{"compound": "stannite CZTS", "system": "temperature: 600, doping: 20", "method": "r²SCAN", "conductivity mass with 10²⁰ electrons per cm³ at 600 K [mₑ]": 0.35, "complexity factor with 10²⁰ electrons per cm³ at 600 K": 1.0, "peak power factor with electrons at 600 K for 10 fs along the best axis [μW/(cm K²)]": 5.1, "conductivity mass with 10²⁰ holes per cm³ at 600 K [mₑ]": 0.99, "complexity factor with 10²⁰ holes per cm³ at 600 K": 3.2, "peak power factor with holes at 600 K for 10 fs along the best axis [μW/(cm K²)]": 46.1}
{"compound": "ZnCu2SiTe4", "space_group": "No. 25", "system": "temperature: 600, doping: 20", "method": "r²SCAN", "conductivity mass with 10²⁰ electrons per cm³ at 600 K [mₑ]": 0.41, "complexity factor with 10²⁰ electrons per cm³ at 600 K": 2.8, "conductivity mass with 10²⁰ holes per cm³ at 600 K [mₑ]": 0.64, "complexity factor with 10²⁰ holes per cm³ at 600 K": 1.7, "two-signed Seebeck coefficient at 600 K [μV/K]": 36}
{"compound": "SrAlSnH", "space_group": "P3m1", "system": "temperature: 600, doping: 20", "method": "r²SCAN", "conductivity mass with 10²⁰ electrons per cm³ at 600 K [mₑ]": 0.30, "complexity factor with 10²⁰ electrons per cm³ at 600 K": 8.1, "peak power factor with electrons at 600 K for 10 fs along the best axis [μW/(cm K²)]": 67.5, "conductivity mass with 10²⁰ holes per cm³ at 600 K [mₑ]": 0.38, "complexity factor with 10²⁰ holes per cm³ at 600 K": 1.6, "peak power factor with holes at 600 K for 10 fs along the best axis [μW/(cm K²)]": 17.1}
{"compound": "Cu2SiS3", "space_group": "No. 44", "system": "temperature: 600, doping: 20", "method": "r²SCAN", "conductivity mass with 10²⁰ electrons per cm³ at 600 K [mₑ]": 0.49, "complexity factor with 10²⁰ electrons per cm³ at 600 K": 3.4, "peak power factor with electrons at 600 K for 10 fs along the best axis [μW/(cm K²)]": 96.4, "conductivity mass with 10²⁰ holes per cm³ at 600 K [mₑ]": 1.05, "complexity factor with 10²⁰ holes per cm³ at 600 K": 2.0, "peak power factor with holes at 600 K for 10 fs along the best axis [μW/(cm K²)]": 45.4}